First-principles data

PBE+U predicts that Rb2VW3O12 (Cm) has a magnetic moment of 0.06 μB/atom.
DFT-PBEsol predicts that TaNbCo4 (P-6m2) (remark: doubtful) has a magnetic moment of 0.11 μB/atom.
DFT-HSE06 predicts that CdCl2-type NiCl2 (R-3m) (-2% equibiaxial strain in (0001)) has a magnetic moment of 0.67 μB/atom.
DFT-PBEsol predicts that EuCd2PSb (P3m1) has a magnetic moment of 1.39 μB/atom.
DFT-r2SCAN gives La3FeAl2O9 (P4/mmm) (external pressure of 4 GPa) (remark: doubtful: the k-mesh, or the interpolation on it, may be too coarse) a magnetic moment of 0.17 μB/atom.
PBE+U gives SrVSiO5 (C2/c) a magnetic moment of 0.12 μB/atom.
DFT-PBE gives MnO (Pmc21) a magnetic moment of 0.00 μB/atom.
DFT-r2SCAN gives CoPd3 (P4/mmm) (external pressure of 4 GPa) a magnetic moment of 0.77 μB/atom. Measurements on CoPd3 (phase not stated) at ambient pressure find a saturation moment per atom of 0.85 μB (extrapolated to 0 K and infinite field, magnetic induction).